We ran PET-OMat-S (machine-learned potential) on AuIn [P4/mmm, #123] (started as Cmmm) and found that its cell volume per atom is 21.4 A^3/atom.
We ran DFT-PBEsol on Na2W3O9 [P-3m1, #164] and found that its cell volume per atom is 12.3 A^3/atom.